Simulation summary

* TiNbAlC in P-3m1: DFT-PBEsol energy of formation -0.68 eV/atom
* AuGa2 in Fm-3m, no. 225: DFT-PBEsol (remark: doubtful: it includes the strain energy of another functional's geometry) energy of formation -0.23 eV/atom